Simulation summary

TiPd4Au2 in C2/m, 197Au Mössbauer spectrum | DFT-r2SCAN | quadrupolar splitting for Au 0.71 mm/s | EFG tensor eigenvalue V<sub>zz</sub> for Au 6.55 ×10²¹ V/m² | asymmetry parameter of the electric field gradient at Au 0.34
Ir<sub>4</sub>Rh<sub>5</sub>Ta<sub>4</sub> in I4/m, tetragonal, 193Ir Mössbauer spectrum | DFT-r2SCAN | quadrupolar splitting for Ir 0.79 mm/s | EFG tensor eigenvalue V<sub>zz</sub> for Ir 4.67 ×10²¹ V/m² | asymmetry parameter of the electric field gradient at Ir 0.75
Na6IrO6(O2) in P-1, 193Ir Mössbauer spectrum | DFT-r2SCAN | quadrupolar splitting for Ir -2.18 mm/s | EFG tensor eigenvalue V<sub>zz</sub> for Ir -14.0 ×10²¹ V/m² | asymmetry parameter of the electric field gradient at Ir 0.22
AuIrTi in Cmcm, orthorhombic, 193Ir Mössbauer spectrum | DFT-r2SCAN | quadrupolar splitting for Ir -1.75 mm/s | EFG tensor eigenvalue V<sub>zz</sub> for Ir -10.9 ×10²¹ V/m² | asymmetry parameter of the electric field gradient at Ir 0.52
AuCu<sub>3</sub>Mg<sub>4</sub> in P4/mmm, tetragonal, 197Au Mössbauer spectrum | DFT-r2SCAN | quadrupolar splitting for Au 0.06 mm/s
IrY<sub>2</sub>B<sub>6</sub> in Pbam, orthorhombic, 193Ir Mössbauer spectrum | DFT-r2SCAN | quadrupolar splitting for Ir -1.26 mm/s | EFG tensor eigenvalue V<sub>zz</sub> for Ir -8.15 ×10²¹ V/m² | asymmetry parameter of the electric field gradient at Ir 0.15
SnIrTe in P21/c, 193Ir Mössbauer spectrum | DFT-r2SCAN | quadrupolar splitting for Ir 2.19 mm/s | EFG tensor eigenvalue V<sub>zz</sub> for Ir 14.1 ×10²¹ V/m² | asymmetry parameter of the electric field gradient at Ir 0.22
AuPt<sub>3</sub>Pd<sub>12</sub> in P4/mmm, tetragonal, 197Au Mössbauer spectrum | DFT-r2SCAN | quadrupolar splitting for Au 0.24 mm/s | EFG tensor eigenvalue V<sub>zz</sub> for Au 2.28 ×10²¹ V/m² | asymmetry parameter of the electric field gradient at Au 0.00
FePd8Au2 in C2/m, 197Au Mössbauer spectrum | DFT-r2SCAN | quadrupolar splitting for Au -0.12 mm/s | EFG tensor eigenvalue V<sub>zz</sub> for Au -1.04 ×10²¹ V/m² | asymmetry parameter of the electric field gradient at Au 0.77
IrRuFe<sub>14</sub> in Cmmm, orthorhombic, 193Ir Mössbauer spectrum | DFT-r2SCAN | quadrupolar splitting for Ir -0.39 mm/s | EFG tensor eigenvalue V<sub>zz</sub> for Ir -2.29 ×10²¹ V/m² | asymmetry parameter of the electric field gradient at Ir 0.77
C11H14AuCl4NOS in P-1, 197Au Mössbauer spectrum | r²SCAN+rVV10 | quadrupolar splitting for Au 0.24 mm/s | EFG tensor eigenvalue V<sub>zz</sub> for Au 1.98 ×10²¹ V/m² | asymmetry parameter of the electric field gradient at Au 0.94
Au<sub>2</sub>Pd<sub>2</sub>Fe in I4/mmm, tetragonal, 197Au Mössbauer spectrum | DFT-r2SCAN | quadrupolar splitting for Au 0.10 mm/s | EFG tensor eigenvalue V<sub>zz</sub> for Au 0.95 ×10²¹ V/m² | asymmetry parameter of the electric field gradient at Au 0.00
IrGe<sub>2</sub> in I4/mcm, tetragonal, 193Ir Mössbauer spectrum | DFT-r2SCAN | quadrupolar splitting for Ir -0.55 mm/s | EFG tensor eigenvalue V<sub>zz</sub> for Ir -3.57 ×10²¹ V/m² | asymmetry parameter of the electric field gradient at Ir 0.00
AuCu<sub>3</sub>Ba<sub>2</sub>Sb<sub>4</sub> in P-4m2, tetragonal, 197Au Mössbauer spectrum | DFT-r2SCAN | quadrupolar splitting for Au -0.24 mm/s | EFG tensor eigenvalue V<sub>zz</sub> for Au -2.31 ×10²¹ V/m² | asymmetry parameter of the electric field gradient at Au 0.00
AuHfSi in C2/m, monoclinic, 197Au Mössbauer spectrum | DFT-r2SCAN | quadrupolar splitting for Au -1.01 mm/s | EFG tensor eigenvalue V<sub>zz</sub> for Au -9.07 ×10²¹ V/m² | asymmetry parameter of the electric field gradient at Au 0.56
Ir<sub>2</sub>PaEu in Pmmn, orthorhombic, 193Ir Mössbauer spectrum | DFT-r2SCAN | quadrupolar splitting for Ir -6.26 mm/s | EFG tensor eigenvalue V<sub>zz</sub> for Ir -40.6 ×10²¹ V/m² | asymmetry parameter of the electric field gradient at Ir 0.08
AuMg<sub>5</sub> in P-62m, hexagonal, 197Au Mössbauer spectrum | DFT-r2SCAN | quadrupolar splitting for Au -0.46 mm/s | EFG tensor eigenvalue V<sub>zz</sub> for Au -4.33 ×10²¹ V/m² | asymmetry parameter of the electric field gradient at Au 0.00
Au<sub>2</sub>Pd<sub>6</sub>Y in P4<sub>2</sub>/mnm, tetragonal, 197Au Mössbauer spectrum | DFT-r2SCAN | quadrupolar splitting for Au -1.06 mm/s | EFG tensor eigenvalue V<sub>zz</sub> for Au -9.89 ×10²¹ V/m² | asymmetry parameter of the electric field gradient at Au 0.29
SnAuGdTe<sub>3</sub> in Cmcm, orthorhombic, 197Au Mössbauer spectrum | r²SCAN+rVV10 | quadrupolar splitting for Au 0.49 mm/s | EFG tensor eigenvalue V<sub>zz</sub> for Au 4.47 ×10²¹ V/m² | asymmetry parameter of the electric field gradient at Au 0.51
Ti3NbIr2 in Cmmm, 193Ir Mössbauer spectrum | DFT-r2SCAN | quadrupolar splitting for Ir 2.15 mm/s | EFG tensor eigenvalue V<sub>zz</sub> for Ir 14.0 ×10²¹ V/m² | asymmetry parameter of the electric field gradient at Ir 0.06
LaRhIrSnP in P4/nmm, 193Ir Mössbauer spectrum | DFT-r2SCAN | quadrupolar splitting for Ir -1.54 mm/s | EFG tensor eigenvalue V<sub>zz</sub> for Ir -9.99 ×10²¹ V/m² | asymmetry parameter of the electric field gradient at Ir 0.00
PdAu2Sb6 in P-31m, 197Au Mössbauer spectrum | r²SCAN+rVV10 | quadrupolar splitting for Au -0.27 mm/s | EFG tensor eigenvalue V<sub>zz</sub> for Au -2.56 ×10²¹ V/m² | asymmetry parameter of the electric field gradient at Au 0.00
Rb6Au2O in P21/c, 197Au Mössbauer spectrum | DFT-r2SCAN | quadrupolar splitting for Au 0.51 mm/s | EFG tensor eigenvalue V<sub>zz</sub> for Au 4.80 ×10²¹ V/m² | asymmetry parameter of the electric field gradient at Au 0.14
IrRhCo<sub>2</sub> in I-4m2, tetragonal, 193Ir Mössbauer spectrum | DFT-r2SCAN | quadrupolar splitting for Ir -0.36 mm/s | EFG tensor eigenvalue V<sub>zz</sub> for Ir -2.34 ×10²¹ V/m² | asymmetry parameter of the electric field gradient at Ir 0.00
AuPt<sub>3</sub>Ca<sub>2</sub>Si<sub>4</sub> in P-4m2, tetragonal, 197Au Mössbauer spectrum | DFT-r2SCAN | quadrupolar splitting for Au 0.47 mm/s | EFG tensor eigenvalue V<sub>zz</sub> for Au 4.39 ×10²¹ V/m² | asymmetry parameter of the electric field gradient at Au 0.00
arsenopyrite-type IrN<sub>2</sub>, 193Ir Mössbauer spectrum | DFT-r2SCAN | quadrupolar splitting for Ir -4.58 mm/s | EFG tensor eigenvalue V<sub>zz</sub> for Ir -27.8 ×10²¹ V/m² | asymmetry parameter of the electric field gradient at Ir 0.66
Fe3IrP2 in Pmc21, 193Ir Mössbauer spectrum | DFT-r2SCAN | quadrupolar splitting for Ir 2.00 mm/s | EFG tensor eigenvalue V<sub>zz</sub> for Ir 12.8 ×10²¹ V/m² | asymmetry parameter of the electric field gradient at Ir 0.25
Pb<sub>4</sub>AuCs<sub>3</sub> in Pmmn, orthorhombic, 197Au Mössbauer spectrum | DFT-r2SCAN | quadrupolar splitting for Au -4.03 mm/s | EFG tensor eigenvalue V<sub>zz</sub> for Au -37.9 ×10²¹ V/m² | asymmetry parameter of the electric field gradient at Au 0.10
Sc2IrSi in Amm2, 193Ir Mössbauer spectrum | DFT-r2SCAN | quadrupolar splitting for Ir -3.56 mm/s | EFG tensor eigenvalue V<sub>zz</sub> for Ir -21.1 ×10²¹ V/m² | asymmetry parameter of the electric field gradient at Ir 0.76
Ga<sub>4</sub>Au<sub>2</sub>Pd in C2/m, monoclinic, 197Au Mössbauer spectrum | DFT-r2SCAN | quadrupolar splitting for Au -2.38 mm/s | EFG tensor eigenvalue V<sub>zz</sub> for Au -19.6 ×10²¹ V/m² | asymmetry parameter of the electric field gradient at Au 0.97
AgAuBr4 in C2/c, 197Au Mössbauer spectrum | r²SCAN+rVV10 | quadrupolar splitting for Au 0.18 mm/s | EFG tensor eigenvalue V<sub>zz</sub> for Au 1.63 ×10²¹ V/m² | asymmetry parameter of the electric field gradient at Au 0.50
AuCaGe<sub>2</sub> in Cmcm, orthorhombic, 197Au Mössbauer spectrum | DFT-r2SCAN | quadrupolar splitting for Au -1.42 mm/s | EFG tensor eigenvalue V<sub>zz</sub> for Au -13.3 ×10²¹ V/m² | asymmetry parameter of the electric field gradient at Au 0.04